Computed values

Ca3Zn2P4 (#12) | hybrid DFT (HSE06) | theoretical Eg^dir 0.15 eV
LaAg(CO3)2 (#26) | hybrid DFT (HSE06) | theoretical Eg^dir 4.26 eV | theoretical density 4.83 g/cm^3
Mg8Ga4TiO16 (#2) | hybrid DFT (HSE06) | theoretical Eg^dir 4.64 eV
BaSrLuBiO6 (#7) | hybrid DFT (HSE06) | theoretical Eg^dir 3.64 eV | theoretical Eg^SOC 3.44 eV